First-principles data

formula  system  method  remark  result
In-Zn-O in the amorphous phase (In:Zn at. ratio 1:5)  Zn atom (bonded to 4 O; 2.78 Å from the defect) at interstitial H (charge -1; as H on metal; nearest metals Zn at 1.7 Å, In at 1.9 Å, Zn at 2.7 Å, Zn at 2.8 Å and Zn at 3.0 Å)  HSE06 on r²SCAN geometries  such values missed their lab check; a learned potential made the glass; usually not the lowest form at this charge; includes a lasting rearrangement of the glass  quadrupole coupling C_Q of ⁶⁷Zn -19.9 MHz
amorphous indium gallium zinc oxide with an atomic ratio of In:Ga:Zn = 1:3:6  Zn atom (bonded to 4 O; 3.30 Å from the defect) at an O vacancy with one H 3.6 Å away (charge -1; as H on metal; the missing O was bonded to 4 Zn; the metals nearest to the vacant site are Zn at 1.6 Å, In at 1.6 Å, Zn at 1.9 Å, Zn at 3.3 Å and Zn at 3.5 Å)  DFT (r2SCAN)  such values missed their lab check; a learned potential made the glass; metals trap two of the electrons, and in HSE06 such forms are almost never as stable as charge +1  quadrupole coupling C_Q of ⁶⁷Zn -14.8 MHz; field-gradient asymmetry η 0.66
In-Zn-O in the amorphous phase (In:Zn at. ratio 1:3)  Zn atom (bonded to 5 O at 2.02 to 2.13 Å), undefected host, quenched structure no. 5  HSE06 on r²SCAN geometries  such values missed their lab check; a learned potential made the glass; the sign means little, as η is near 1  quadrupole coupling C_Q of ⁶⁷Zn 5.1 MHz
Ga-Zn-O in the amorphous phase (Ga:Zn at. ratio 1:5)  Zn atom (bonded to 4 O at 1.98 to 2.07 Å), undefected host, quenched structure no. 6  DFT (r2SCAN)  such values missed their lab check; a learned potential made the glass  quadrupole coupling C_Q of ⁶⁷Zn 14.0 MHz; field-gradient asymmetry η 0.76
amorphous In-Ga-Zn oxide (In:Ga:Zn = 1:1:2)  Zn atom (bonded to 4 O; 3.49 Å from the defect) at an O vacancy holding one H (charge +1; as H on metal; the missing O was bonded to 2 In and 2 Zn; nearest metals Zn at 1.7 Å, In at 2.2 Å, In at 2.5 Å, Zn at 2.7 Å and Ga at 3.2 Å)  LAK on r²SCAN geometries  such values missed their lab check; a learned potential made the glass  quadrupole coupling C_Q of ⁶⁷Zn -17.8 MHz
amorphous indium gallium zinc oxide with an atomic ratio of In:Ga:Zn = 5:1:6  Zn atom (bonded to 4 O; 2.13 Å from the defect) at an O vacancy (charge +2; the missing O was bonded to 2 In and 2 Zn; nearest metals Zn at 2.1 Å, In at 2.2 Å, In at 2.3 Å, Zn at 2.4 Å and Zn at 3.2 Å)  HSE06 on r²SCAN geometries  such values missed their lab check; a learned potential made the glass  quadrupole coupling C_Q of ⁶⁷Zn -18.8 MHz
amorphous indium gallium zinc oxide with an atomic ratio of In:Ga:Zn = 2:3:1  Zn atom (bonded to 5 O; 3.94 Å from the defect) at an O vacancy holding one H (charge +1; as H on metal; the missing O was bonded to 1 In, 2 Ga and 1 Zn; nearest metals Ga at 2.0 Å, Zn at 2.1 Å, In at 2.3 Å, Ga at 2.4 Å and Ga at 3.4 Å)  DFT (r2SCAN)  such values missed their lab check; a learned potential made the glass; includes a lasting rearrangement of the glass  quadrupole coupling C_Q of ⁶⁷Zn 20.1 MHz; field-gradient asymmetry η 0.46
Ga-Zn-O in the amorphous phase (Ga:Zn at. ratio 1:2)  Zn atom (bonded to 4 O; 3.58 Å from the defect) at interstitial H (charge -1; as H on metal; nearest metals Zn at 1.6 Å, Ga at 2.9 Å, Zn at 3.0 Å, Zn at 3.2 Å and Ga at 3.4 Å)  LAK on r²SCAN geometries  such values missed their lab check; a learned potential made the glass; usually not the lowest form at this charge  quadrupole coupling C_Q of ⁶⁷Zn -21.9 MHz
amorphous indium gallium zinc oxide with an atomic ratio of In:Ga:Zn = 2:1:3  Zn atom (bonded to 4 O; 3.68 Å from the defect) at an O vacancy holding one H (charge +1; as H on metal; the missing O was bonded to 4 In; nearest metals In at 2.1 Å, In at 2.2 Å, In at 2.4 Å, In at 2.7 Å and Zn at 3.0 Å)  LAK on r²SCAN geometries  such values missed their lab check; a learned potential made the glass  quadrupole coupling C_Q of ⁶⁷Zn 19.8 MHz
In-Zn-O in the amorphous phase (In:Zn at. ratio 2:1)  Zn atom (bonded to 4 O at 1.94 to 2.03 Å), undefected host, quenched structure no. 8  DFT (r2SCAN)  such values missed their lab check; a learned potential made the glass  quadrupole coupling C_Q of ⁶⁷Zn -21.5 MHz; field-gradient asymmetry η 0.26
amorphous In-Ga-Zn oxide (In:Ga:Zn = 1:3:2)  Zn atom (bonded to 4 O; 2.67 Å from the defect) at interstitial H (charge +1; as a hydroxyl; nearest metals Ga at 2.4 Å, In at 2.5 Å, In at 2.5 Å, Zn at 2.7 Å and Ga at 2.9 Å)  LAK on r²SCAN geometries  such values missed their lab check; a learned potential made the glass  quadrupole coupling C_Q of ⁶⁷Zn 20.4 MHz
amorphous In-Zn oxide (In:Zn = 1:2)  Zn atom (bonded to 4 O; 3.57 Å from the defect) at an O vacancy with two H 4.3 Å away (charge 0; as two H on metals; the missing O was bonded to 4 In; the metals nearest to the vacant site are In at 2.2 Å, In at 2.7 Å, In at 2.7 Å, In at 2.9 Å and Zn at 3.0 Å)  DFT (r2SCAN)  such values missed their lab check; a learned potential made the glass; includes a lasting rearrangement of the glass  quadrupole coupling C_Q of ⁶⁷Zn 28.9 MHz; field-gradient asymmetry η 0.64
amorphous In-Ga-Zn oxide (In:Ga:Zn = 1:2:1)  Zn atom (bonded to 3 O; to 4 O without the defect; 2.49 Å from the defect) at interstitial H (charge -1; as a hydroxyl; nearest metals Zn at 2.5 Å, Ga at 2.5 Å, Ga at 2.6 Å, Zn at 2.9 Å and Ga at 3.1 Å)  HSE06 on r²SCAN geometries  such values missed their lab check; a learned potential made the glass; it may ionize in a larger cell; metals trap two of the electrons, and in HSE06 such forms are almost never as stable as charge +1; includes a lasting rearrangement of the glass  quadrupole coupling C_Q of ⁶⁷Zn 24.2 MHz
amorphous indium gallium zinc oxide with an atomic ratio of In:Ga:Zn = 3:1:1  Zn atom (bonded to 4 O at 1.89 to 2.05 Å), undefected host, quenched structure no. 5  HSE06 on r²SCAN geometries  such values missed their lab check; a learned potential made the glass  quadrupole coupling C_Q of ⁶⁷Zn 22.8 MHz
amorphous InGaZnO4  Zn atom (bonded to 4 O; 3.81 Å from the defect) at an O vacancy holding one H (charge -1; as H on metal; the missing O was bonded to 2 Ga and 1 Zn; nearest metals Ga at 1.4 Å, Zn at 1.9 Å, Ga at 2.3 Å, Ga at 3.0 Å and Zn at 3.4 Å)  LAK on r²SCAN geometries  such values missed their lab check; a learned potential made the glass; it may ionize in a larger cell; metals trap two of the electrons, and in HSE06 such forms are almost never as stable as charge +1  quadrupole coupling C_Q of ⁶⁷Zn 28.1 MHz
In-Zn-O in the amorphous phase (In:Zn at. ratio 1:1)  Zn atom (neighbours O at 1.87, 1.87 and 1.93 Å; nearest metal In at 3.04 Å; 2.4 Å from the defect) at an O vacancy (charge +2; the missing O was bonded to 2 In and 2 Zn; nearest metals Zn at 2.4 Å, In at 2.5 Å, Zn at 2.7 Å, In at 2.8 Å and Zn at 2.9 Å)  LAK on r²SCAN geometries  such values missed their lab check; a learned potential made the glass  quadrupole coupling C_Q of ⁶⁷Zn 56.0 MHz; field-gradient asymmetry η 0.21
amorphous Ga-Zn oxide (Ga:Zn = 2:1)  Zn atom (bonded to 5 O at 1.92 to 2.33 Å), defect-free, quenched sample 7  DFT (r2SCAN)  such values missed their lab check; a learned potential made the glass  quadrupole coupling C_Q of ⁶⁷Zn 26.7 MHz; field-gradient asymmetry η 0.73
In-Zn-O in the amorphous phase (In:Zn at. ratio 5:1)  Zn atom (bonded to 4 O; 2.39 Å from the defect) (the lower in coupling of 2 such) at interstitial H (charge -1; as a hydroxyl; nearest metals Zn at 2.4 Å, Zn at 2.4 Å, Zn at 2.5 Å, In at 2.5 Å and In at 3.1 Å)  LAK on r²SCAN geometries  such values missed their lab check; a learned potential made the glass; metals trap two of the electrons, and in HSE06 such forms are almost never as stable as charge +1; includes a lasting rearrangement of the glass  quadrupole coupling C_Q of ⁶⁷Zn -18.4 MHz
amorphous indium gallium zinc oxide with an atomic ratio of In:Ga:Zn = 4:1:1  Zn atom (bonded to 5 O at 2.00 to 2.20 Å), undefected host, quenched structure no. 6  DFT (r2SCAN)  such values missed their lab check; a learned potential made the glass  quadrupole coupling C_Q of ⁶⁷Zn -12.0 MHz; field-gradient asymmetry η 0.65
amorphous indium gallium zinc oxide with an atomic ratio of In:Ga:Zn = 1:4:1  Zn atom (bonded to 4 O; 2.57 Å from the defect) at interstitial H (charge -1; as a hydroxyl; nearest metals Ga at 2.4 Å, In at 2.4 Å, Ga at 2.5 Å, Zn at 2.6 Å and Ga at 2.7 Å)  DFT (r2SCAN)  such values missed their lab check; a learned potential made the glass; metals trap two of the electrons, and in HSE06 such forms are almost never as stable as charge +1  quadrupole coupling C_Q of ⁶⁷Zn -16.0 MHz; field-gradient asymmetry η 0.42
amorphous indium gallium zinc oxide with an atomic ratio of In:Ga:Zn = 10:1:1  Zn atom (bonded to 4 O; 2.83 Å from the defect) at an O vacancy with one H 2.7 Å away (charge -1; as H on metal; the missing O was bonded to 3 In; the metals nearest to the vacant site are Ga at 1.6 Å, In at 2.1 Å, In at 2.1 Å, In at 2.2 Å and In at 3.9 Å)  HSE06 on r²SCAN geometries  such values missed their lab check; a learned potential made the glass; it may ionize in a larger cell; metals trap two of the electrons, and in HSE06 such forms are almost never as stable as charge +1  quadrupole coupling C_Q of ⁶⁷Zn 22.8 MHz
amorphous indium gallium zinc oxide with an atomic ratio of In:Ga:Zn = 1:1:4  Zn atom (with a share of the trapped electrons; neighbours O at 1.97, 2.09 and 2.11 Å; nearest metal Zn at 2.42 Å; 1.53 Å from the defect) at an O vacancy with one H 4.2 Å away (charge -1; as H on metal; the missing O was bonded to 4 Zn; the metals nearest to the vacant site are Zn at 1.5 Å, Zn at 1.7 Å, In at 2.1 Å, Zn at 2.7 Å and Zn at 3.3 Å)  DFT (r2SCAN)  such values missed their lab check; a learned potential made the glass; it may ionize in a larger cell; metals trap two of the electrons, and in HSE06 such forms are almost never as stable as charge +1  quadrupole coupling C_Q of ⁶⁷Zn 13.2 MHz; field-gradient asymmetry η 0.65
Ga-Zn-O in the amorphous phase (Ga:Zn at. ratio 1:1)  Zn atom (bonded to 4 O; 3.82 Å from the defect) at an O vacancy with one H 2.2 Å away (charge -1; as H on metal; the missing O was bonded to 1 Ga and 3 Zn; the metals nearest to the vacant site are Zn at 1.5 Å, Zn at 1.9 Å, Zn at 2.1 Å, Ga at 2.3 Å and Ga at 3.4 Å)  LAK on r²SCAN geometries  such values missed their lab check; a learned potential made the glass; the structure isn't a minimum in HSE06; metals trap two of the electrons  quadrupole coupling C_Q of ⁶⁷Zn 31.2 MHz
amorphous indium gallium zinc oxide with an atomic ratio of In:Ga:Zn = 2:1:2  Zn atom (bonded to 4 O; 3.67 Å from the defect) at interstitial H (charge -1; as H on metal; nearest metals Zn at 1.7 Å, Ga at 2.0 Å, Zn at 2.0 Å, Ga at 3.1 Å and Zn at 3.2 Å)  LAK on r²SCAN geometries  such values missed their lab check; a learned potential made the glass; usually not the lowest form at this charge; the sign means little, as η is near 1  quadrupole coupling C_Q of ⁶⁷Zn -17.3 MHz